{"compound": "zinc-blende GaAs", "space_group": "F-43m", "system": "Si on Ga's site next to Si on Ga's site", "method": "HSE06", "complex binding energy (Fermi energy at the valence band edge, positive if bound) [eV]": -0.31, "complex binding energy (Fermi energy at mid-gap, positive if bound) [eV]": -0.31, "complex binding energy (Fermi energy at the conduction band edge, positive if bound) [eV]": -0.31, "complex binding energy (neutral pair from neutral constituents, positive if bound) [eV]": -0.31}
{"compound": "(10-12)-oriented trigonal ZnNiPdF6 surface", "space_group": "P-31c, trigonal", "system": "terminated by 2 F, with 2 F and ZnNi beneath", "method": "r2SCAN+U", "calculated surface band gap [eV]": 0.82}
{"compound": "(001)-oriented tetragonal Sr2Nb5O9 surface", "space_group": "P4/mmm, tetragonal", "system": "terminated by half a plane of Sr, with 2 O beneath", "method": "r2SCAN", "WF [eV]": 2.94}
{"compound": "(101)-oriented triclinic Na4CoO4 surface", "space_group": "P-1, triclinic", "system": "Na-terminated, with NaO beneath, from the bulk band edges", "method": "HSE06", "ionization potential (IP) [eV]": 4.89}
{"compound": "monoclinic In2Ti2O7", "space_group": "C2/m, monoclinic", "system": "H at an interstitial site", "method": "r2SCAN with HSE06 band edges", "no-phonon line energy for hole trapping by the defect in charge state 0 [eV]": 3.97, "E_rel (h⁺ capture at q = 0) [eV]": 0.86, "mean phonon energy Eph for capture of a hole by the 0 charge state [meV]": 91, "lower bound on the electron–phonon coupling strength (Huang–Rhys S) for hole capture at defect charge 0": 9.5, "classical barrier height Eb for nonradiative h⁺ capture at q = 0 [eV]": 2.80, "photoluminescence peak energy for radiative recombination of a valence-band hole with the defect in charge state 0 [eV]": 3.11}
{"compound": "Ba4IrO6", "space_group": "R-3c", "system": "(10-11) surface, ending in Ba over 2 O, from the bulk band edges", "method": "r2SCAN", "E_vac − E_CBM [eV]": 2.50}
{"compound": "Sr3Ru2O9", "space_group": "P-1", "system": "(110) surface, ending in O over Sr2O4, O and 2 O, from the bulk band edges", "method": "HSE06", "E_vac − E_CBM [eV]": 4.31}
{"compound": "C18H20Cu2I2N2O4S2", "space_group": "P-1", "system": "(1-11) surface, ending in half a plane of H2I2 over H, from the bulk band edges", "method": "r2SCAN+rVV10", "ionization potential (IP) [eV]": 4.73}
{"compound": "Mg3TeSe2", "space_group": "Cc", "system": "Br on Se's site, site 4a at 0.39 0.25 0.63", "method": "HSE06", "transition level ε(+1/0) measured from the VBM [eV]": 3.18, "donor ionization energy (+1/0) [eV]": 0.06}
{"compound": "CsOH·2H2O", "space_group": "Pca21", "system": "interstitial Cs", "method": "r2SCAN with HSE06 band edges", "transition level ε(+1/0) measured from the VBM [eV]": 6.31, "donor ionization energy (+1/0) [eV]": 0.12}
{"compound": "Nb2CS MAX phase", "space_group": "P63/mmc, hexagonal", "system": "neutral Nb vacancy, Nb-rich", "method": "r2SCAN", "energy of formation with atoms fixed at their unrelaxed positions [eV]": 1.75, "Δμ_tot [Bohr magnetons]": 0.0}
{"compound": "La2OSe2", "space_group": "Pnma", "system": "(100) surface, ending in Se over La", "method": "r2SCAN+rVV10", "vertical relaxation of surface selenium (negative towards the centre of the slab) [Å]": 0.08}
{"compound": "diamond cubic Si", "space_group": "Fd-3m", "system": "vacancy of Si next to a vacancy of Si", "method": "HSE06", "complex binding energy ((V_Si–V_Si)[+1] formed from V_Si[0] + V_Si[+1], positive if bound) [eV]": 2.31, "complex binding energy ((V_Si–V_Si)[0] formed from V_Si[0] + V_Si[0], positive if bound) [eV]": 2.32, "complex binding energy ((V_Si–V_Si)[-1] formed from V_Si[-1] + V_Si[0], positive if bound) [eV]": 2.22, "complex binding energy ((V_Si–V_Si)[-2] formed from V_Si[-1] + V_Si[-1], positive if bound) [eV]": 1.99}
{"compound": "monoclinic HfSnSe3", "space_group": "P21/m, monoclinic", "method": "r2SCAN+rVV10", "energy above the convex hull [meV/atom]": 81, "cohesive energy [eV/atom]": 4.69, "crystal density [g/cc]": 6.61, "formation energy with SOC [eV/atom]": -1.032}
{"compound": "GeSSe (Se fraction 0.25)", "space_group": "Pnma, orthorhombic", "system": "random solid solution", "method": "HSE06", "calculated band-gap energy (incl. SOC) [eV]": 1.60, "calculated bowing parameter b of the energy gap [eV]": 0.04}
{"compound": "rhombohedral Sr7Nb6O21", "space_group": "R-3, rhombohedral", "system": "Nb_Sr + Sr_Nb antisite pair, charge: 0", "method": "r2SCAN", "ΔE for site exchange of a nearby atom pair [eV]": 3.64}